DFT results

When TiCoAgAl (P4mm) (-2.4% biaxial strain in the (001) plane) is calculated with DFT (PBE), the density of states N(E) averaged over approximately EF ± 0.2 eV is 0.902 states/eV per atom, the E_strained − E_unstrained is 5.925 meV atom⁻¹ and the average in-plane stress (tensile positive) is -3.030 GPa.

When Co3Ni (P2/m) is calculated with PET-OMat-S (machine-learned potential), the E_f is -0.01 eV atom⁻¹.

When Co7Fe9 (Pm-3m, #221) is calculated with DFT (PBE), the magnetic moment per atom is 2.30 Bohr magnetons per atom.

We ran DFT (PBE) on HgSTeZn (R3m, #160) and found that its volume per atom is 28.4 Å³/atom.